DFT results

1. gaseous YCl3(NMe3), name: trichloro(trimethylamine)yttrium: ωB97M-V//ωB97X-D3(BJ) Cl(3p) character of the hole left by vertical ionisation 99 %, root-mean-square (RMS) radius of the orbital from which the electron is removed in vertical ionization 2.7 Å